Formula  Symmetry  Case  Method  Electron affinity (EA) [eV]
Cd3Mg2S3Se2(100)  Imm2  4.2 Å film  HISS  3.2